r2SCAN gives Nb5NiRu6 (Immm) a volume-normalised absorption cross-section of a small spherical particle in water over 400–700 nm of 6.6 μm²/μm³ and a volume-normalised absorption cross-section of a small spherical particle in water over 700–1350 nm of 2.6 μm²/μm³.